First-principles data

Task: estimate the r2SCAN+rVV10 result for the etch step (*O)3Si(CH3) + HF(g) + NH3(g) → (*O)3SiF + CH4(g) + NH3(g) (HF replacing CH3, with NH3 as the proton's relay) on α-cristobalite SiO2(101) with 4.9 Si-CH3 per nm² (1.63 nm² cell).
Answer: calculated gap of the thin slab with its surface states (before the step) 6.68 eV, calculated gap of the thin slab with its surface states (at the transition state) 5.00 eV and calculated gap of the thin slab with its surface states (after the step, with any gaseous product gone) 6.78 eV

Task: estimate the HSE06-D3(BJ)//r2SCAN+rVV10 result for the etch step (*Si)2(*SiCl)SiCl + HCl(g) → (*Si)2SiCl2 + *SiHCl (HCl breaking the Si-Si dimer bond; doped with As; As in place of a subsurface Si, two bonds from the site) on Cl-terminated Si(100)-(2×1) (one Cl per dimer atom) (1.18 nm² cell) (remark: a state is metallic, and so sensitive to the k-mesh; its electronic state is in doubt; its k-points omit Γ, so the gap may be too wide).
Answer: calculated gap of the thin slab with its surface states (before the step) 0.00 eV and calculated gap of the thin slab with its surface states (at the transition state) 0.00 eV